Calculated properties

HF2⁻-mediated aqueous scission of the edge Si-H bond of SiH-H in a 10-atom silicon cage capped with H in (100)-face fashion, 3 extra explicit H2O, [etchant] = 1 M, associative pathway; ωB97M-V/SMD//B3LYP-D4 (remark: this method missed its lab check); ΔE_elec of TS1 (Si–F formation, 2 H transfers) vs. separated reactants: 11.7 kJ/mol; relative electronic energy of the adduct intermediate (separated reactants set to zero): -6.4 kJ/mol